Simulation summary

Ba$_{2}$Bi (space group No. 139) (biaxially strained by +2% in the (001) plane, cell otherwise fixed) was studied in PBE, where its average nearest-neighbor distance equals 3.658 Å, its minimum first-shell distance around Ba equals 3.604 Å and its maximum first-shell bond length around barium equals 4.733 Å. Pb$_{2}$Pd (space group No. 139) was studied in PBE+D3(BJ), where its density of electronic states g(E) within roughly 0.2 eV on either side of the Fermi level equals 0.597 states/eV per atom, its average electron speed at the Fermi level equals 7.947 10⁵ m/s, its arithmetic mean of the Voigt and Reuss shear moduli equals 13.58 GPa, its VRH-averaged elastic modulus E equals 37.96 GPa, its single-crystal elastic constant C11 equals 89.72 GPa and its single-crystal elastic constant C12 equals 51.69 GPa.